{"formula": "AlMn3Ni4", "sg": "Im-3m, #229", "case": "neutral Mn on the Ni site, 32-atom cell", "xc": "r²SCAN", "density of states within about 0.4 eV of the Fermi energy [states/eV per atom]": 0.574, "DOS spin polarization near EF [%]": -37.59, "total spin moment ms of the cell [μ_B]": 58.56, "largest local spin magnetic moment μ_spin [μ_B]": 3.668}
{"formula": "SiO2", "sg": "Pna21", "case": "(100) surface, 10.2 Å film", "xc": "HSE06@PBE", "E_vac − E_VBM [eV]": 8.2, "experiment": "SiO2 (amorphous): ionisation energy = 9.4 eV"}